DFT results

crystal & space group & theory & mean atomic volume [Å³ per atom] \\
\hline
TaTiW$_8$ & #2 & r2SCAN & 16.0 \\
ZrVMo & #156 & r2SCAN+rVV10 & 16.9 \\